DFT results

Pm-3m TiTc(100) on 6H SiC(10-10); r²SCAN+rVV10 with HSE06 band edges (remark: this method failed a lab check: a barrier's change between two metals on one substrate); n-type SBH: 1.41 eV; p-type SBH: 1.50 eV
NbIr3(100)/hexagonal Si3N4(10-10) Schottky contact; r²SCAN+rVV10 with HSE06 band edges (remark: this method failed a lab check: a barrier's change between two metals on one substrate); n-type SBH: 3.59 eV; p-type SBH: 2.20 eV
Fe(110)/CuCrO2(1-102) Schottky contact, fit 2; r²SCAN+rVV10 with HSE06 band edges (remark: this method failed a lab check: a barrier's change between two metals on one substrate); n-type SBH: 1.49 eV; p-type SBH: 1.77 eV
P4/mmm TiAlN2(110) [rock salt (100)] on F-43m CdS(110), fit 2; r²SCAN+rVV10 with HSE06 band edges (remark: this method failed a lab check: a barrier's change between two metals on one substrate); n-type SBH: 0.0892 eV; p-type SBH: 2.02 eV
Rh(111) coating on Al2SiO5(101); r²SCAN+rVV10 with HSE06 band edges; n-type SBH: 3.20 eV
Pm-3m HoHg(111) on R-3 NiTiO3(0001); r²SCAN+rVV10 with HSE06 band edges (remark: this method failed a lab check: a barrier's change between two metals on one substrate; 4f levels left out); n-type SBH: 0.880 eV; p-type SBH: 3.29 eV
Y on a CdZnTe2(110) substrate; r²SCAN with HSE06 band edges (remark: this method failed a lab check: a barrier's change between two contacts on one III–V crystal; this method failed a lab check: a barrier's change between two nitrides or other such compounds on Si or Ge); n-type SBH: 0.0902 eV; p-type SBH: 1.39 eV
Ir on Cd2SeTe(001); r²SCAN with HSE06 band edges (remark: this method failed a lab check: a barrier's change between two contacts on one III–V crystal; this method failed a lab check: a barrier's change between two nitrides or other such compounds on Si or Ge); n-type SBH: 0.102 eV; p-type SBH: 0.995 eV
TiN(100)/MgTe2O5(010) Schottky contact; r²SCAN+rVV10 with HSE06 band edges (remark: this method failed a lab check: a barrier's change between two metals on one substrate); n-type SBH: 1.59 eV; p-type SBH: 1.69 eV
cubic La(100)/CuGaSe2(101) Schottky contact; r²SCAN+rVV10 with HSE06 band edges (remark: this method failed a lab check: a barrier's change between two metals on one substrate); n-type SBH: 0.00519 eV; p-type SBH: 1.36 eV
Pt(100)/As2S3(010) Schottky contact; r²SCAN+rVV10 with HSE06 band edges (remark: this method failed a lab check: a barrier's change between two metals on one substrate); n-type SBH: 1.42 eV; p-type SBH: 1.28 eV
NbSe2(0001)/Ag2BaSnS4(001) Schottky contact; r²SCAN+rVV10 with HSE06 band edges (remark: this method failed a lab check: a barrier's change between two metals on one substrate); n-type SBH: 1.14 eV; p-type SBH: 0.179 eV